crystal	method	remark	Em of the Sn–vacancy complex on Ru sites, ∥ [1-100] [eV]	Em of the Sn–vacancy complex on Ru sites, ∥ [11-2-6] [eV]
diffusion of Sn along the (11-21)[1-100] symmetric tilt GB in hcp Ru	r²SCAN	this method missed its lab check	1.91	1.91